## hexagonal GaS, freestanding sheet, 1 layer
r²SCAN results
E_vac − E_CBM: 3.69 eV

## BaCd2Sb2(10-11) slab (#164), 7.5 Å film
GGA-PBE results
E_vac − E_CBM: 3.11 eV

## H2CdO2 (#164), freestanding sheet, 3 layers
GGA-PBEsol results
E_vac − E_CBM: 2.53 eV

## wurtzite Si0.5Ge0.5(11-20) slab (#186), 3.9 Å film, hydrogen-capped
DFT-LDA results
E_vac − E_CBM: 2.27 eV

## Mg2CdHgTe4(010) slab (#8), 7.0 Å film
HSE06@PBE results
E_vac − E_CBM: 3.56 eV

## InGaSe2, sheet
revPBE+D3(BJ) results
remark: doubtful
E_vac − E_CBM: 4.03 eV

## Ga2S2Se(100) slab (#44), 5.6 Å film
DFT-LDA results
E_vac − E_CBM: 4.36 eV

## ordered Ge0.5Si0.5O2(100) slab (#4), 13.2 Å film
PBE+D3(BJ) results
E_vac − E_CBM: 5.79 eV

## K2ClBr (R-3m), (11-20) surface, 4.5 Å film
HSE06@PBE results
E_vac − E_CBM: 1.38 eV

## LiNbS3 (R3c), (11-20) surface, 9.5 Å film
DFT-LDA results
E_vac − E_CBM: 5.37 eV

## MoSTe, sheet
GGA-PBE results
remark: doubtful
E_vac − E_CBM: 3.35 eV

## ordered Ge0.25Si0.75(001) slab (#12), 13.4 Å film, hydrogen-capped
r²SCAN results
E_vac − E_CBM: 3.68 eV